Calculated properties

r2SCAN meta-GGA run on La2MgGa (#63) finished: electric field gradient V_zz at La = -12.4 ×10²¹ V/m², quadrupole asymmetry parameter for lanthanum = 0.58, magnitude of e²qQ/h at the La site = 61.6 MHz, position of the highest-frequency peak in the lanthanum NQR spectrum = 12.7 MHz, electric field gradient V_zz at Mg = -0.58 ×10²¹ V/m², quadrupole asymmetry parameter for magnesium = 0.10
r2SCAN+rVV10 run on RbTiTe2 (#15) finished: magnitude of e²qQ/h at the Ti site = 21.5 MHz, position of the highest-frequency peak in the titanium NQR spectrum = 4.57 MHz, electric field gradient V_zz at Te = 5.73 ×10²¹ V/m², quadrupole asymmetry parameter for tellurium = 0.59